[HSE06] Ba₃In₂As₃P (space group Cm, no. 8): mixing energy relative to Ba₃In₂As₄ and Ba₃In₂P₄ in the C2/m structure = 12.68 meV/atom